Formula	Space group	System	Theory	Result
Pb2SeO4F2	C2/c	N-on-O substitution (N_O) (site 1 of 2), 1 out of 16	r²SCAN+rVV10	calculated E_LUMO − E_HOMO 1.464 eV
Bi5SbSe2Te7	P1	P-on-Se substitution (P_Se) (next to 6 Bi), 1 out of 4	SCAN+rVV10	calculated E_LUMO − E_HOMO 0.000 eV
magnesium metasilicate post-perovskite	Cmcm	Re-on-Mg substitution (Re_Mg), 16.7% Re-doped	DD-PBE0	calculated E_LUMO − E_HOMO 3.711 eV; total spin magnetic moment of the cell 1 μ_B; largest local magnetic moment (spin contribution) 0.611 μ_B
TiSn3SSe7	Pm	Te substituting for Se (site 3 of 7), 1 in 14	HSEsol	calculated E_LUMO − E_HOMO 0.000 eV
ordered InP0.625As0.375	Cm	Pb-on-In substitution (Pb_In) (site 5 of 6), 1 out of 16	MS-PBEl	calculated E_LUMO − E_HOMO 0.000 eV
GdP5	P2_1/m	Ca-on-Gd substitution (Ca_Gd), 1 out of 6	DFT-PBEsol	calculated E_LUMO − E_HOMO 0.000 eV
Sn3GeS3Se5	P3m1	neutral Se vacancy (site 3 of 5), 48-atom cell	DFT (LDA)	calculated E_LUMO − E_HOMO 0.000 eV
Ti3Ni4Ge2Si2	C2/m	-	DFT-PBEsol	calculated E_LUMO − E_HOMO 0.000 eV